- Rh interstitial in a-La2Si2O7, charge +3, Fermi level at mid-gap, mean over cells' lowest sites: DD-PBE0 on r²SCAN geometries (remark: not checked against measurements; a learned potential made the glass) solution energy with a gas-phase Rh atom as reference -1.44 eV
- amorphous SiO_x (x = 1.5) in a supercell of composition Si44O66, one triplet O2 molecule, at one cell's lowest site, centred 2.82 Å from the nearest atom of the undisturbed glass, closest contact O to O 2.83 Å: PBE0-D3(BJ) on r²SCAN+rVV10 geometries (remark: not checked against measurements; the glass is a bond-switching model; the search can miss sites where the gas takes an electron or reacts) solution energy (relative to the free gas, negative if bound) -0.14 eV
- TiSi2 [Fddd], Sc on Ti's site, rich limits set by the pure elements or spontaneous vacancies, ignoring other compounds: RPBE on r²SCAN geometries (remark: not checked against measurements) dissolution energy of Sc from bulk Sc (Ti-rich) 0.80 eV, dissolution energy of Sc from bulk Sc (Si-rich) -0.75 eV
- tetragonal ditungsten nitride (W2N) [I4_1/amd, tetragonal], interstitial vanadium atom: r²SCAN (remark: not checked against measurements; the host's order may not be its lowest; the ideal crystal is unstable in this method) V defect formation energy (reference: elemental bulk V) 6.15 eV
- isolated Ir atom dissolved interstitially in an amorphous Si-rich SiN:H dielectric (H atomic fraction 13%), charge -1, Fermi level at mid-gap, mean over cells' lowest sites: PBEsol on r²SCAN geometries (remark: not checked against measurements; the glass is a bond-switching model) formation energy in the Ir-rich limit (bulk Ir reference) 0.14 eV, solution energy with a gas-phase Ir atom as reference -8.24 eV
- cubic trimolybdenum silicide (Mo3Si) [Pm-3n, cubic], Co dopant on a Mo site, rich limits set by the pure elements or spontaneous vacancies, ignoring other compounds: RPBE on r²SCAN geometries (remark: not checked against measurements) dissolution energy of Co from bulk Co (Mo-rich) 1.06 eV, dissolution energy of Co from bulk Co (Si-rich) 0.65 eV
- an extra Ru atom in amorphous W50Si20N30, relaxed from the largest voids, mean over sites: RPBE on r²SCAN geometries (remark: not checked against measurements; a learned potential made the glass; an estimate, as the glass settled further at some sites) formation energy in the Ru-rich limit (bulk Ru reference) 0.43 eV
- an extra Be atom in amorphous TaC, relaxed from the largest voids, mean over sites: r²SCAN (remark: not checked against measurements; a learned potential made the glass; the glass settled further at some sites) formation energy in the Be-rich limit (bulk Be reference) -0.48 eV
- W interstitial in a-HfAl2O5, charge 0, mean over cells' lowest sites: PBEsol on r²SCAN geometries (remark: not checked against measurements; a learned potential made the glass; the glass settled further in some cells) formation energy in the W-rich limit (bulk W reference) 4.68 eV, solution energy with a gas-phase W atom as reference -4.47 eV
- ZrSi2 [Cmcm], Ga on Zr's site: optB86b-vdW on r²SCAN geometries (remark: not checked against measurements) dissolution energy of Ga with elemental bulk Ga and Zr as reference states 4.24 eV
- Ag interstitial in a-Ga2O3, charge +2, Fermi level at mid-gap, mean over cells' lowest sites: HSE06 on r²SCAN geometries (remark: not checked against measurements; a learned potential made the glass) solution energy with a gas-phase Ag atom as reference -1.56 eV
- amorphous SiO_x (x = 1.75) in a supercell of composition Si40O70, one He atom, at one cell's lowest site, centred 3.09 Å from the nearest atom of the undisturbed glass, closest contact He to O 3.10 Å: PBE0-D3(BJ) on r²SCAN+rVV10 geometries (remark: not checked against measurements; the glass is a bond-switching model) solution energy (relative to the free gas, negative if bound) -0.06 eV
- orthorhombic molybdenum mononitride (MoN) [Pnma, orthorhombic], fluorine trapped by the molybdenum vacancy, F next to 2 Mo and 3 N, host N displaced off the lattice sites, including the vacancy's formation, F taken from HF with release of H2, removed Mo referred to the pure element: RPBE on rescaled r²SCAN geometries (remark: not checked against measurements; the defect's cell may have distorted, which slightly raises its energy) energy of solution ΔE_sol (ZPE not included) 3.36 eV, zero-point-corrected dissolution energy (zero-point term from r²SCAN) 3.32 eV
- tetragonal AlTiN2 [I4_1/amd, tetragonal], bromine trapped by the titanium vacancy, Br next to 6 N and 3 Ti and 1 Al, one Al atom moved from its own site to a site of Ti, including the vacancy's formation, Br taken from Br2 gas, removed Ti referred to the pure element: PBEsol on rescaled r²SCAN geometries (remark: not checked against measurements) energy of solution ΔE_sol (ZPE not included) 9.85 eV, zero-point-corrected dissolution energy (zero-point term from r²SCAN) 9.88 eV
- a-InGaZnO4, one N2 molecule, at one cell's lowest site, centred 2.06 Å from the nearest atom of the undisturbed glass, closest contact N to Zn 2.29 Å: r²SCAN+rVV10 (remark: not checked against measurements; a learned potential made the glass; bonds of the glass change) solution energy (relative to the free gas, negative if bound) 1.50 eV, change in zero-point energy on dissolution 0.06 eV
- cubic zirconium nitride (ZrN) [Fm-3m, cubic], boron trapped by the zirconium vacancy, B next to 3 N, including the vacancy's formation, B taken from B2H6 with release of H2, removed Zr referred to the pure element: r²SCAN+rVV10 on rescaled r²SCAN geometries (remark: not checked against measurements) energy of solution ΔE_sol (ZPE not included) 4.98 eV, zero-point-corrected dissolution energy (zero-point term from r²SCAN) 4.67 eV